Crystal	Space group	Case	experiment	Theory	Result
Ag3NbS5Zr	No. 143	spin-restricted	-	r2SCAN+rVV10	ρ_calc 5.23 g/cm3; crystal binding energy relative to isolated atoms 4.67 eV atom⁻¹; DOS at the Fermi level 0.147 per eV per atom
Fe6In4MnO18Ti	No. 18	-	-	r2SCAN+U	ρ_calc 5.68 g/cm3; E_hull (compound itself excluded from the hull) 42 meV per atom
C2Hf3Pt	No. 194	-	-	r²SCAN	ρ_calc 14.26 g/cm3; E_hull (compound itself excluded from the hull) 114 meV per atom; crystal binding energy relative to isolated atoms 7.68 eV atom⁻¹; DOS at the Fermi level 0.31 per eV per atom
As2Sn2Sr	No. 166	-	-	r²SCAN	ρ_calc 5.62 g/cm3; E_hull (compound itself excluded from the hull) -20 meV per atom; crystal binding energy relative to isolated atoms 3.44 eV atom⁻¹; DOS at the Fermi level 0.01 per eV per atom
iron(III) titanate	No. 5	-	Fe2TiO5 (pseudobrookite, Cmcm): density 4.406 g/cm³ (X-ray)	r2SCAN+U	ρ_calc 4.80 g/cm3
KCu2F6	Ima2	-	-	r2SCAN+rVV10	ρ_calc 3.64 g/cm3; E_hull (compound itself excluded from the hull) 17 meV per atom; crystal binding energy relative to isolated atoms 3.72 eV atom⁻¹; DOS at the Fermi level 0.13 per eV per atom
AsBi2S2	No. 12	-	-	r2SCAN+D4	ρ_calc 7.14 g/cm3; E_hull (compound itself excluded from the hull) 15 meV per atom
Ni2Pd	P-3m1	-	-	r2SCAN+rVV10	ρ_calc 10.23 g/cm3; crystal binding energy relative to isolated atoms 4.68 eV atom⁻¹; DOS at the Fermi level 1.231 per eV per atom
CuNiW2	No. 147	-	-	r²SCAN	ρ_calc 15.03 g/cm3; E_hull (compound itself excluded from the hull) 75 meV per atom; crystal binding energy relative to isolated atoms 6.07 eV atom⁻¹; DOS at the Fermi level 0.51 per eV per atom
GaGeHgLi2Sb	No. 156	-	-	r2SCAN+D4	ρ_calc 6.46 g/cm3; E_hull (compound itself excluded from the hull) 92 meV per atom; DOS at the Fermi level 0.13 per eV per atom
Cr2S5Y2	No. 14	-	-	r2SCAN+rVV10	ρ_calc 4.15 g/cm3; E_hull (compound itself excluded from the hull) 30 meV per atom; crystal binding energy relative to isolated atoms 5.23 eV atom⁻¹
La2FeRhTe6	C2/m	-	-	r2SCAN+rVV10	ρ_calc 6.92 g/cm3; E_hull (compound itself excluded from the hull) 106 meV per atom; crystal binding energy relative to isolated atoms 4.45 eV atom⁻¹; DOS at the Fermi level 0.09 per eV per atom